Calculated properties

We ran BEEF-vdW on PbZnS2 [P3m1] and found that its calculated widest gap in the density of states around E_F is 0.267 eV and its calculated HOMO-LUMO gap is 0.267 eV.